DFT results

[r2SCAN] W2O3(PO4)2 in P21/m: total magnetic moment per atom = 0.00 Bohr magnetons per atom
[r2SCAN] Ge3Si13 in P1, (013) face (remark: may be polar): specific surface energy = 1.57 J/m²